DFT results

According to HSE06 hybrid DFT, Hf-site Cr (Cr(Hf)) in monoclinic hafnium dioxide (space group P21/c) (charge +2, spin 1, about C1 symmetry, nucleus: Hf with 7 O at 2.03 to 2.24 Å, 3.08 Å from the atom with the most spin) (remark: hardly checked against measurements for such a metal; a lower, rearranged state exists; the isotropic part lacks core polarization) has an isotropic ¹⁷⁷Hf hyperfine coupling a of 18.3 MHz and an axial ¹⁷⁷Hf hyperfine coupling b (A∥ = a + 2b) of 1.08 MHz.